DFT results

[DFT-PBEsol] Li8WO6 [R-3, #148], ε_biax = -1.5% in the (0001) plane: relative change in the (0001) interplanar spacing = 1.099 %
[PET-OMat-S (machine-learned potential)] ordered Tl2Ga0.5Al0.5Sb3 [Pm, #6] (remark: without LO-TO splitting): maximum zone-center phonon frequency (no LO-TO splitting) = 271 cm^-1
[DFT-PBEsol] SiIrGe [P63/mmc, #194]: volume per atom = 14.7 Å³ per atom
[DFT-PBE] ordered MgSe0.25Te0.75 [Cm, #8], +3% (001) biaxial strain, out-of-plane dimension fixed: mean nearest-neighbour distance = 2.760 Å, minimum first-shell distance around Se = 2.680 Å, maximum first-shell bond length around selenium = 2.732 Å
[PBE+U] rutile TiO2 [P42/mnm, #136], [001] axis strained uniaxially by -0.8%: theoretical bandgap = 2.15 eV; vs experiment: unstrained TiO2 (rutile, P42/mnm): band gap 3.05 eV (crystalline)
[DFT (r2SCAN)] TaNbVN3 [Pm], +1.2% biaxial strain in the (100) plane: electronic density of states near the Fermi level (within about 0.4 eV) = 0.108 states/eV per atom, strain-induced change in total energy = 6.678 meV per atom, mean in-plane stress (negative in compression) = 8.997 GPa
[PBE+D3] Se [C2/m], at 2 GPa: theoretical bandgap = 0.00 eV; vs experiment: Se (grey (trigonal), P3121) at ambient pressure: band gap 1.8 eV
[PET-OMat-S (machine-learned potential)] TiTaSi4 [Amm2, #38]: enthalpy of formation = -0.44 eV atom⁻¹